DFT results

Task: estimate the PET-OMAD-S (machine-learned potential) result for a substitutional Se impurity in Te (Pm-3m) (1 out of 64).
Answer: substitution energy 0.07 eV